Calculated properties

With r²SCAN+D3(BJ), we obtain for a neutral H_i center in HS2Ta (R3m, #160) (28-atom cell) a computed widest band gap in the vicinity of the Fermi level of 1.828 eV and a computed electronic gap between occupied and empty levels of 0.000 eV.
With MACE-MPA-0 (machine-learned potential), we obtain for a Ga_Co center in Co2Si2Zr (I4/mmm, #139) (1 in 10) a substitution energy of 1.5 eV.
With TM, we obtain for BGaP2 (P3m1, #156) a computed widest band gap in the vicinity of the Fermi level of 0.238 eV and a computed electronic gap between occupied and empty levels of 0.238 eV.
With HSE06, we obtain for the (100) surface plane of HgS3Zn2 (Imm2, #44) (3.9 Å film) a computed direct gap E_g,dir of 3.164 eV.
Calculations on a neutral V_In center (4-fold site) in Ba2In2O5 (Pmm2, #25) (36-atom cell) with r²SCAN (remark: doubtful: a reported test of magnetic order or of stability may not show what is said of it) yield a mean outward displacement of first-shell atoms from the defect site of 0.876 Å and a largest atomic shift in the host crystal of 1.735 Å.
Calculations on an Al_Pd center (site 1 of 4) in keithconnite (Pd20Te7) (1 in 20) with r²SCAN yield a substitution energy of -0.9 eV.
With BLYP, we obtain for an I_Te center in AgAl3As2Te2 (P-4m2, #115) (1 in 8) a computed widest band gap in the vicinity of the Fermi level of 0.747 eV and a computed electronic gap between occupied and empty levels of 0.000 eV.
With HSE06, we obtain for a Mn_Si center in Ge2Si (P31m, #157) (1 in 12) (remark: doubtful) a net spin magnetization integrated over the cell of 3 μ_B.
With PBEsol, we obtain for Ga2SiSe (I-42d) (remark: without LO-TO splitting) a highest Γ-point phonon frequency of 402 cm⁻¹.
With PBEsol, we obtain for AgCuAl4 (P3m1) a softest optical mode frequency at q = 0 (negative if unstable) of 65.98 cm⁻¹.
With PBEsol, we obtain for BaZnCO3F2 (P63/m) a computed widest band gap in the vicinity of the Fermi level of 5.031 eV and a computed electronic gap between occupied and empty levels of 5.031 eV.
With LDA, we obtain for Ge substituting for Sc in rock-salt ScS (Fm-3m) (1 in 16) (remark: doubtful: it includes the strain energy of another functional's geometry) a substitution energy of 4.3 eV.
With MVS, we obtain for the (101) surface plane of bct Sn (I4/mmm, #139) (15.4 Å film) a vacuum work function of 4.1 eV. As measured, Sn (β (white tin), I41/amd) has a work function of 4.3 eV (photoelectric).
Calculations on the (110) surface plane of wurtz-stannite Ag2S4SiZn (10.0 Å film) with r²SCAN+SOC yield a conduction band minimum below the vacuum level of 3.4 eV.
With HLE16, we obtain for AgCd2Cu3I8 (C2, #5) an electron band mass of 0.61 m0.
With LDA, we obtain for a neutral P_Ga center (site 7 of 8) in Ga8P5Sb3 (Pm, #6) (32-atom cell) a computed widest band gap in the vicinity of the Fermi level of 0.265 eV and a computed electronic gap between occupied and empty levels of 0.265 eV.